Computed values

With DFT (LDA), we obtain for rhodium-site nickel (NiRh) (site 2 of 2) in tetragonal Rh₃In intermetallic (space group I4/mmm, no. 139) (16.7% Ni) a density of states N(E) averaged over approximately E_F ± 0.4 eV of 1.146 states/eV per atom. With SOGGA, we obtain for nitrogen-site sulfur (SN) in tetragonal U₂N₂Te (space group I4/mmm, no. 139) (1 in 10) a density of states N(E) averaged over approximately E_F ± 0.4 eV of 1.664 states/eV per atom, a spin polarization near E_F of 88.49 %, a total magnetization of the cell of 20.97 μB and a largest local spin magnetic moment μ_spin of 2.060 μB. Calculations on antiperovskite Co₃MgC with r2SCAN-L yield a density of states N(E) averaged over approximately E_F ± 0.4 eV of 0.680 states/eV per atom, a spin polarization near E_F of -17.86 % and a largest local spin magnetic moment μ_spin of 0.458 μB. With optPBE-vdW, we obtain for cubic titanium iridium silicide Ti₄Ir₇Si₆ (space group Im-3m, no. 229) a density of states N(E) averaged over approximately E_F ± 0.4 eV of 0.712 states/eV per atom. With HSE12s, we obtain for TaNb2WC3 (space group R3m) a density of states N(E) averaged over approximately E_F ± 0.4 eV of 0.358 states/eV per atom. Calculations on a neutral vacant selenium site (VSe) (site 4 of 4) in orthorhombic niobium tungsten molybdenum selenide NbWMo₂Se₈ (space group Imm2, no. 44) (24-atom cell) with GFN1-xTB (tight binding) (remark: doubtful: the cells may differ in a second way, such as a distortion that only some of them made, so their differences needn't come from the stated change) yield a density of states N(E) averaged over approximately E_F ± 0.4 eV of 0.256 states/eV per atom. Calculations on indium-site thallium (TlIn) in D022 InPd₃ (1 in 8) with HISS yield a density of states N(E) averaged over approximately E_F ± 0.4 eV of 0.254 states/eV per atom. With rMS-RPBEl, we obtain for La2PtAl3 (space group R-3m) a density of states N(E) averaged over approximately E_F ± 0.4 eV of 0.567 states/eV per atom. Calculations on trigonal titanium tantalum carbide TiTaC (space group P3m1, no. 156) with DFT (PBEsol) yield a density of states N(E) averaged over approximately E_F ± 0.4 eV of 0.752 states/eV per atom. With hybrid DFT (HSE06), we obtain for a neutral Pd interstitial in Pd3Bi2S2 (space group I213) (28-atom cell) a density of states N(E) averaged over approximately E_F ± 0.4 eV of 0.214 states/eV per atom. With GAM, we obtain for orthorhombic Ba₄CuPt₇ intermetallic (space group Cmm2, no. 35) (close pair) a density of states N(E) averaged over approximately E_F ± 0.4 eV of 0.434 states/eV per atom. With HSEsol, we obtain for cobalt-site niobium (NbCo) (6-fold site) in cubic hafnium cobalt germanide Hf₄Co₇Ge₆ (space group Im-3m, no. 229) (1 in 14) a density of states N(E) averaged over approximately E_F ± 0.4 eV of 0.290 states/eV per atom. With DFT (PBEsol), we obtain for a neutral vacant gallium site (VGa) in tetragonal YGaAl₂ intermetallic (space group P4/mmm, no. 123) (32-atom cell) a density of states N(E) averaged over approximately E_F ± 0.4 eV of 0.378 states/eV per atom. Calculations on a neutral vacant scandium site (VSc) (next to 2 As and 4 Sb) in orthorhombic ordered ScAs₀.₂₅Sb₀.₇₅ (space group Cmmm, no. 65) (32-atom cell) with DFT (PBEsol) yield a density of states N(E) averaged over approximately E_F ± 0.4 eV of 0.320 states/eV per atom. With DFT (PBEsol), we obtain for iridium-site palladium (PdIr) (12-fold site) in tetragonal hafnium iridium boride Hf₃Ir₅B₂ (space group P4/mbm, no. 127) (10% Pd) a density of states N(E) averaged over approximately E_F ± 0.4 eV of 0.397 states/eV per atom. Calculations on Pb substituting for Ga (site 3 of 3) in Ba2MgGa4Al3 (space group C222) (1 in 12) with r2SCAN+rVV10+SOC yield a density of states N(E) averaged over approximately E_F ± 0.4 eV of 0.274 states/eV per atom. Calculations on titanium-site magnesium (MgTi) (11-fold site) in hexagonal Ti₂Sn intermetallic (space group P6₃/mmc, no. 194) (1 in 24) with DFT (PBEsol) yield a density of states N(E) averaged over approximately E_F ± 0.4 eV of 0.958 states/eV per atom. With DFT (r2SCAN), we obtain for a neutral vacant gallium site (VGa) (8-fold site) in monoclinic Pd₅CuGa₆ intermetallic (space group C2/m, no. 12) (36-atom cell) (remark: doubtful: the average over energy may be far from the value at the Fermi level itself, and can even change the other way) a density of states N(E) averaged over approximately E_F ± 0.4 eV of 0.284 states/eV per atom. With HISS+SOC, we obtain for aluminum-site germanium (GeAl) (site 2 of 3) in tetragonal SrGa₂Al₆ intermetallic (space group P4/mmm, no. 123) (1 in 24) a density of states N(E) averaged over approximately E_F ± 0.4 eV of 0.351 states/eV per atom. With hybrid DFT (HSE06), we obtain for orthorhombic titanium sulfide Ti₃S (space group Cmcm, no. 63) a density of states N(E) averaged over approximately E_F ± 0.4 eV of 0.463 states/eV per atom. With optB88-vdW, we obtain for hexagonal YNi₂Zn₃ intermetallic (space group P6/mmm, no. 191) a density of states N(E) averaged over approximately E_F ± 0.4 eV of 0.593 states/eV per atom. Calculations on trigonal scandium rhodium arsenide Sc₆RhAs₂ (space group P31m, no. 157) with DFT (r2SCAN) yield a density of states N(E) averaged over approximately E_F ± 0.4 eV of 1.079 states/eV per atom. Calculations on gold-site cadmium (CdAu) (next to 9 Au and 3 Cu) in rhombohedral Au₃Cu₂ intermetallic (space group R-3m, no. 166) (1 in 21) with DFT (r2SCAN) yield a density of states N(E) averaged over approximately E_F ± 0.4 eV of 0.294 states/eV per atom. With DFT (r2SCAN), we obtain for Al substituting for Si in Co7Si (space group Fm-3m) (1 in 4) a density of states N(E) averaged over approximately E_F ± 0.4 eV of 0.716 states/eV per atom, a spin polarization near E_F of -53.03 %, a total magnetization of the cell of 45.89 μB and a largest local spin magnetic moment μ_spin of 1.880 μB. Calculations on tetragonal lanthanum gallium chloride La₃Ga₄Cl (space group I4/mcm, no. 140) with r2SCAN+SOC yield a density of states N(E) averaged over approximately E_F ± 0.4 eV of 0.348 states/eV per atom. With hybrid DFT (HSE06), we obtain for orthorhombic ScTiIr intermetallic (space group Pnma, no. 62) a density of states N(E) averaged over approximately E_F ± 0.4 eV of 0.702 states/eV per atom. With vdW-DF2, we obtain for orthorhombic Zr₄Ti₂NbBi intermetallic (space group Amm2, no. 38) a density of states N(E) averaged over approximately E_F ± 0.4 eV of 1.276 states/eV per atom and a Ti₆NbBi–Zr₆NbBi mixing energy (Amm2 endmembers as reference) of 6.184 meV atom⁻¹. Calculations on a neutral native nitrogen interstitial (Nᵢ) in tetragonal strontium calcium zinc nitride SrCa₂ZnN (space group P4/mmm, no. 123) (30-atom cell) with hybrid DFT (HSE06) yield a density of states N(E) averaged over approximately E_F ± 0.4 eV of 0.487 states/eV per atom. Calculations on a neutral Si vacancy (next to 9 Mo and 1 Ni) in Mo9NiSi6 (space group C2) (32-atom cell) with DFT (r2SCAN) yield a density of states N(E) averaged over approximately E_F ± 0.4 eV of 0.603 states/eV per atom. Calculations on bcc Cr with DFT (r2SCAN) yield a density of states N(E) averaged over approximately E_F ± 0.4 eV of 0.670 states/eV per atom. With hybrid DFT (HSE06), we obtain for a neutral native scandium interstitial (Scᵢ) in tetragonal magnesium yttrium scandium oxide MgYSc₂O (space group P4/mmm, no. 123) (30-atom cell) a density of states N(E) averaged over approximately E_F ± 0.4 eV of 0.583 states/eV per atom. With rev-vdW-DF2, we obtain for a sheet of MoTaS₂Te₂ a density of states N(E) averaged over approximately E_F ± 0.4 eV of 0.623 states/eV per atom.